Computed values

monoclinic ZrO2 (space group P21/c), Cl on O's site next to F on O's site, charge -1, spin 1/2, on the O site with 3 Zr at a mean 2.09 Å and the O site with 3 Zr at a mean 2.09 Å, about C1 symmetry, nucleus: O with 4 Zr at 2.10 to 2.29 Å, 2.1 Å from the atom with the most spin by r2SCAN on HSE06 geometries (remark: this charge is never the stable one; in a test radical the isotropic part was over 25% off the all-electron value) → isotropic part of the ¹⁷O hyperfine tensor -3.74 MHz, ¹⁷O anisotropic HFCC A_aniso (A∥ = A_iso + 2A_aniso) -6.20 MHz
monoclinic HfO₂, S-Mg pair (SO–MgHf), charge +1, spin 1/2, on the O site with 3 Hf at a mean 2.08 Å, about C1 symmetry, nucleus: O with 3 Hf at 2.06 to 2.16 Å, 2.57 Å from the atom with the most spin by PBEsol on HSE06 geometries (remark: this charge is never the stable one) → isotropic part of the ¹⁷O hyperfine tensor -20.8 MHz, ¹⁷O anisotropic HFCC A_aniso (A∥ = A_iso + 2A_aniso) -15.0 MHz, ¹⁷O C_Q 1.17 MHz, local spin population from Voronoi analysis 0.098 electrons
sapphire (Al₂O₃), Zr-Ge pair (ZrAl–GeAl), charge +1, spin 1/2, about C3 symmetry, nucleus: O with 2 Al at 1.82 to 1.83 Å and 1 Zr at 2.08 Å, 2.34 Å from the atom with the most spin, mean of 3 alike by DD-PBE0 on HSE06 geometries (remark: this charge is never the stable one) → isotropic part of the ¹⁷O hyperfine tensor -76.7 MHz, ¹⁷O anisotropic HFCC A_aniso (A∥ = A_iso + 2A_aniso) -19.7 MHz, local spin population from Voronoi analysis 0.121 electrons
cubic Y2O3 (space group Ia-3), interstitial O next to interstitial O, charge -1, spin 1/2, about C1 symmetry, nucleus: O with 1 O at 2.22 Å and 4 Y at 2.26 to 2.39 Å, part of the defect and with the most spin by PBEsol on HSE06 geometries (remark: this charge is never the stable one) → isotropic part of the ¹⁷O hyperfine tensor -42.9 MHz, ¹⁷O anisotropic HFCC A_aniso (A∥ = A_iso + 2A_aniso) -73.1 MHz, ¹⁷O C_Q -8.64 MHz, local spin population from Voronoi analysis 0.479 electrons
HfO₄Zr (space group Pc, #7), Fe substitutional on Hf (FeHf), polar orthorhombic phase, Hf and Zr in alternate (001) planes, charge +1, spin 5/2, about C1 symmetry, nucleus: O with 2 Hf at 2.02 to 2.21 Å and 1 Zr at 2.16 Å, 4.0 Å from the atom with the most spin by HSE06 (remark: a lower, rearranged state exists) → isotropic part of the ¹⁷O hyperfine tensor -2.87 MHz, ¹⁷O anisotropic HFCC A_aniso (A∥ = A_iso + 2A_aniso) -2.63 MHz, ¹⁷O C_Q 1.88 MHz, nuclear quadrupole coupling asymmetry η 0.65, local spin population from Voronoi analysis 0.071 electrons, integrated s spin density inside the atomic PAW sphere 0.002 electrons
hafnon (HfO₄Si), vacancy-La pair (VO–LaHf), charge 0, spin 1/2, about Cs symmetry, nucleus: O with 1 Si at 1.64 Å and 2 Hf at 2.11 to 2.32 Å, 3.29 Å from the atom with the most spin, mean of 2 alike by HSE06 (remark: this charge is never the stable one) → isotropic part of the ¹⁷O hyperfine tensor -4.72 MHz, ¹⁷O anisotropic HFCC A_aniso (A∥ = A_iso + 2A_aniso) -1.82 MHz, local spin population from Voronoi analysis 0.021 electrons, integrated s spin density inside the atomic PAW sphere 0.001 electrons, l = 1 component of the spin population in the atom's PAW sphere 0.007 electrons
MgO (space group Fm-3m, #225), Zn substitutional on Mg (ZnMg), charge +1, spin 1/2, about D2h symmetry, nucleus: O with 1 Zn at 2.07 Å and 5 Mg at 2.11 to 2.16 Å, 2.9 Å from the atom with the most spin, mean of 2 alike by r2SCAN on HSE06 geometries (remark: in a test radical the isotropic part was over 25% off the all-electron value) → isotropic part of the ¹⁷O hyperfine tensor -14.6 MHz, ¹⁷O anisotropic HFCC A_aniso (A∥ = A_iso + 2A_aniso) -16.6 MHz
rutile GeO2 (space group P42/mnm), As on Ge's site next to F on O's site, charge +1, spin 1/2, about Cs symmetry, nucleus: O with 2 Ge at 1.86 to 1.94 Å and 1 As at 1.94 Å, 1.94 Å from the atom with the most spin by PBEsol on HSE06 geometries (remark: this charge is never the stable one) → isotropic part of the ¹⁷O hyperfine tensor -105 MHz, ¹⁷O anisotropic HFCC A_aniso (A∥ = A_iso + 2A_aniso) -18.5 MHz, ¹⁷O C_Q 8.76 MHz, local spin population from Voronoi analysis 0.118 electrons
rutile O₂Sn, Au substitutional on Sn (AuSn), charge 0, spin 1/2, about C2h symmetry, nucleus: O with 1 Au at 2.03 Å and 2 Sn at 2.07 to 2.10 Å, 2.03 Å from the atom with the most spin, mean of 2 alike by r2SCAN on HSE06 geometries (remark: in a test radical the isotropic part was over 25% off the all-electron value) → isotropic part of the ¹⁷O hyperfine tensor -18.4 MHz, ¹⁷O anisotropic HFCC A_aniso (A∥ = A_iso + 2A_aniso) -5.31 MHz
alpha-quartz O₂Si (space group P3₂21, #154), Sn-Mg pair (SnSi–MgSi), charge -1, spin 1/2, about C1 symmetry, nucleus: O with 1 Si at 1.60 Å and 1 Mg at 1.91 Å, 2.31 Å from the atom with the most spin by r2SCAN on HSE06 geometries (remark: HSE06, which gave the structure, may spread the hole too far; in a test radical the isotropic part was over 25% off the all-electron value) → isotropic part of the ¹⁷O hyperfine tensor -80.0 MHz, ¹⁷O anisotropic HFCC A_aniso (A∥ = A_iso + 2A_aniso) -57.5 MHz
hexagonal La₂O₃, Ni substitutional on La (NiLa), charge +1, spin 2, about Cs symmetry, nucleus: O with 5 La at 2.67 to 2.81 Å and 4 O at 2.96 to 3.03 Å, 3.34 Å from the atom with the most spin by DD-PBE0 on HSE06 geometries (remark: a lower, rearranged state exists) → isotropic part of the ¹⁷O hyperfine tensor -9.82 MHz, ¹⁷O anisotropic HFCC A_aniso (A∥ = A_iso + 2A_aniso) -31.4 MHz, ¹⁷O C_Q -15.6 MHz, local spin population from Voronoi analysis 0.868 electrons
β-Ga₂O₃, Mg-C pair (MgGa–CO), charge 0, spin 1/2, on the O site with 3 Ga at a mean 1.91 Å and the Ga site with 6 O at a mean 2.00 Å, about C1 symmetry, nucleus: O with 3 Ga at 1.82 to 2.00 Å, 2.74 Å from the atom with the most spin by PBEsol on HSE06 geometries → isotropic part of the ¹⁷O hyperfine tensor -22.1 MHz, ¹⁷O anisotropic HFCC A_aniso (A∥ = A_iso + 2A_aniso) -4.82 MHz, ¹⁷O C_Q 4.64 MHz, local spin population from Voronoi analysis 0.032 electrons